Calculated properties

formula  symmetry  theory  reflectivity at 450 nm [%]  reflectivity at 550 nm [%]  reflectivity at 633 nm [%]  reflectivity at 650 nm [%]
Ba3NiSn4  Pmmn  DFT-r2SCAN  47  41  39  40
Zr4CuAs  P4/mcc  DFT-r2SCAN  49  59  59  58
PtAu2Sn2Bi2  C2/m  DFT-r2SCAN  73  74  77  77
RhAsO4  Cmmm  DFT-r2SCAN  24  26  23  23
Ba4Ta3VO12  Im-3m  r²SCAN+U  7  6  57  60
NbAu3  P4/mmm  DFT-r2SCAN  41  61  62  63
Pd8CuIn2  C2/m  DFT-r2SCAN  55  59  62  62
In3Te  I4/mmm  r²SCAN+rVV10  68  70  70  69
Zn3Ga3Al  P6_3/m  DFT-r2SCAN  95  95  95  95
Sn5TeSe4  C2/m  r²SCAN+rVV10  66  67  64  64
SrCa4Al5Sn  P-6m2  DFT-r2SCAN  56  57  54  52
LaAu2Al  Pnma  DFT-r2SCAN  52  57  57  57
TbCuPb  P6_3mc  DFT-r2SCAN  49  56  59  59
Sc2HfSe4  Cmmm  DFT-r2SCAN  28  19  10  10
CaCu5-type NdIr5  -  DFT-r2SCAN  60  67  70  71
ScRhSn2  Cmcm  DFT-r2SCAN  48  47  50  51